First-principles data

1. amorphous HfO2 with 6.7 OH per nm², reaction Ru(tmm)(CO)3 → Ru(tmm)(CO)2* + CO (Ru(tmm)(CO)3 = tricarbonyl(trimethylenemethane)ruthenium) at a full inhibitor layer of (dimethylamino)trimethylsilane (bound by SiMe3(NMe2) + H* → SiC3H9* + C2H7N; 2.5 per nm²), 1.19 nm² cell: r2SCAN+rVV10 (remark: not checked against measurements; one patch of a glass that a learned potential made; the separated products may be too high) reaction energy from the separated reactants to the separated products 1.72 eV
2. dissociation of adsorbed CH<sub>3</sub>OH into adsorbed CH<sub>3</sub> and OH on the Si-terminated NiSi<sub>2</sub>(111) surface: r2SCAN+rVV10//rev-vdW-DF2 (remark: not checked against measurements) energy of reaction with all species adsorbed separately -2.33 eV
3. the reaction CHCHCHCHCHO* → CHCHCHCCHO* + H* on Ir(111): r2SCAN+rVV10//rev-vdW-DF2 (remark: not checked against measurements) energy of reaction with all species adsorbed separately -0.26 eV
4. reaction Al(CH3CH(CH2)CH3)3Cl* + Ni(tmeda)Cl* → Ni(CH3CH(CH2)CH3)(tmeda)Cl* + Al(CH3CH(CH2)CH3)2Cl* on Al/Ni-terminated NiAl(110), tmeda: tetramethylethylenediamine: r2SCAN+rVV10//rev-vdW-DF2 (remark: this method puts whole depositions too far uphill) energy of reaction with all species adsorbed separately 0.20 eV
5. MoOBr* dissociation to MoO* + Br* at the (321) surface of molybdenum: RPBE//rev-vdW-DF2 (remark: this method puts whole depositions too far uphill) energy of reaction with all species adsorbed separately -0.47 eV
6. clean W(110), reaction Hf(NO3)4 → HfN4O12* (with its ring open) at a full inhibitor layer of acetylacetone (enol) (bound by Hacac → C5H7O2* + ½ H2; 2.7 per nm²), A = 1.48 nm² per cell: rev-vdW-DF2//r2SCAN+rVV10 (remark: not checked against measurements; other bonds change too) reaction energy from the separated reactants to the adsorbed products -6.02 eV
7. elementary step CH<sub>2</sub>C* + * → CH<sub>2</sub>* + C* on Rh(111): r2SCAN+rVV10//rev-vdW-DF2 (remark: not checked against measurements; the slab's lower magnetic state isn't used) energy of reaction with all species adsorbed separately 0.33 eV
8. amorphous Si3N4 with 4.3 NH2 and 4.3 NH per nm², reaction N-H* + ZrCl4 → N-ZrCl3* + HCl, 1.16 nm² cell: r2SCAN+rVV10 (remark: not checked against measurements; its edge-sharing tetrahedra may be unusually reactive; one patch of a glass that a learned potential made; the slab has a lower form) reaction energy from the separated reactants to the adsorbed products -0.90 eV, reaction energy from the separated reactants to the separated products -0.45 eV, energy required to desorb the gaseous product 0.45 eV
9. CH<sub>2</sub>C(CH)OH* dissociation to CH<sub>2</sub>C(CH)O* + H* at the (0001) surface of ruthenium: r2SCAN+rVV10//rev-vdW-DF2 (remark: not checked against measurements) energy of reaction with all species adsorbed separately -0.34 eV
10. NH<sub>2</sub>-covered SiO<sub>2</sub>(101) in the α-cristobalite phase with an areal density of 4.9 NH<sub>2</sub>/nm², reaction N-H* + MoCl5 → N-MoCl4* + HCl, A = 1.63 nm² per cell: r2SCAN+rVV10 (remark: not checked against measurements; the slab has a lower form; the surface is metastable, as it has a lower form) reaction energy from the separated reactants to the separated products -0.43 eV, overall reaction energy, separated reactants to separated products (annealed surface) -1.15 eV
11. reaction Ta((CH3)3CN)* → Ta(CH3C(CH2)(CH3)N)* + H* on Al-terminated Al3Ta(110): RPBE//rev-vdW-DF2 (remark: this method puts whole depositions too far uphill) energy of reaction with all species adsorbed separately 0.74 eV
12. dissociation of adsorbed CH<sub>3</sub>CH<sub>2</sub>CH into adsorbed CH<sub>3</sub>CH<sub>2</sub>C and H on the Al/Sc-terminated Al<sub>3</sub>Sc(111) surface: rev-vdW-DF2 (remark: not checked against measurements) energy of reaction with all species adsorbed separately 0.55 eV
13. hydrogenated amorphous silicon carbide (SiC:H) with 42% H (modelled as Si40C44H60), reaction Si-Si + HF → Si-F + H-Si of one molecule with one Si-Si bond, at one 2.48 Å bond picked as typical, with the attacked Si bonded to 3 C and 1 Si, and the leaving Si to 3 C and 1 Si at angles of 99°, 107° and 110° to the bond: r2SCAN+rVV10 (remark: this method missed its lab check on reaction energies; the glass is a bond-switching model) ΔE<sub>r</sub> with respect to the isolated gas molecule and the empty glass host (exothermic if < 0) 0.05 eV
14. reaction Ti(CH3CH(CH3)O)(CH3C(CH3)O)* → Ti(CH3CH(CH3)O)* + CH3C(CH3)O* on Si/Ti-terminated C54-TiSi2(131) (axes a < b < c): r2SCAN+rVV10//rev-vdW-DF2 (remark: this method puts whole depositions too far uphill) energy of reaction with all species adsorbed separately 1.15 eV
15. MoO(OH)Cl<sub>2</sub>(ads) → MoOCl<sub>2</sub>(ads) + OH(ads) on Si-terminated t-MoSi<sub>2</sub>(112): RPBE//rev-vdW-DF2 (remark: this method puts whole depositions too far uphill) energy of reaction with all species adsorbed separately -0.80 eV
16. reaction Ti(CH3NCH2)(N(CH3)2)3* → Ti(N(CH3)2)3* + CH3NCH2* on Al-terminated γ-TiAl(110): RPBE//rev-vdW-DF2 (remark: this method puts whole depositions too far uphill) energy of reaction with all species adsorbed separately -1.05 eV